{"compound": "clean Mo(110)", "system": "reaction Hacac → acac* + H* (by O-H scission; Hacac = acetylacetone (enol)), 1.12 nm² periodic slab model", "method": "r2SCAN+rVV10", "Bader net atomic charge of the reacting Mo at the saddle point [e]": 0.28, "Bader net atomic charge of the reacting O at the saddle point [e]": -1.11, "Bader net atomic charge of the reacting H at the saddle point [e]": 0.11}